At the r²SCAN level, phosphorus in an interstitial position in 4H-SiC (remark: the guest may have taken a host atom's site) shows a Q_Bader(P), q = +5 of 2.48 e.